Crystal	Space group	Case	Functional	Remark	Result
NaNbSe2	P63/mmc	-	PBEsol	-	theoretical energy band gap 0.5 eV
tetragonal ZnSn2MgSe4	P-42m	-	PBEsol	-	lowest Γ-point phonon frequency excluding acoustic modes (imaginary reported as negative) 36.58 cm⁻¹
tetragonal Cu4Zn4As3P	I4mm	-	PET-OMAD-S (machine-learned potential)	-	lowest Γ-point phonon frequency excluding acoustic modes (imaginary reported as negative) -35.40 cm⁻¹
rhombohedral HfCaSb2	R3m	in the CaTiSb2 lattice	r2SCAN	without LO-TO splitting	highest-frequency Γ mode without LO–TO splitting 217 cm⁻¹
monoclinic SbSeCl	C2/m	-	r²SCAN+D3(BJ)	-	theoretical energy band gap 1.0 eV
rhombohedral IrCsS2	R-3m	-	WC	-	electron effective mass 0.36 m₀
tetragonal AgK2SbO4	I-4	ε_biax = -2% in the (001) plane	vdW-DF3-opt2	-	theoretical energy band gap 0.6 eV
LuScTiCo3	C2/m	-	PBEsol	-	near-Fermi-level density of states (DOS, window half-width ≈ 0.4 eV) 0.692 states/eV per atom; electron spin polarization in an energy window around EF 7.61 %; largest atomic spin magnetic moment 0.526 Bohr magnetons; ΔE_mix vs. Cmmm Sc2TiCo3 and Cmmm Lu2TiCo3 8.527 meV atom⁻¹
SrBaAl2	Amm2	-	PBEsol	-	volumetric mass density 3.351 g/cm^3; average nearest-neighbour interatomic distance 3.048 Å; a-axis length 4.567 Å; b-axis lattice constant 5.045 Å; c-axis lattice parameter 12.00 Å; avg. NN distance at the Ba site (6 neighbors) 3.550 Å
monoclinic In3BAsSb3	Pm	-	PBEsol	-	lowest Γ-point phonon frequency excluding acoustic modes (imaginary reported as negative) 16.10 cm⁻¹
orthorhombic CdMgO2	Pmmn	-	PET-OMAD-S (machine-learned potential)	-	incompressibility 142 GPa
trigonal SnGe3C2	P3m1	pressurized to 5 GPa	PET-MAD-S 1.6 (machine-learned potential)	-	volume per atom 16 Å³ per atom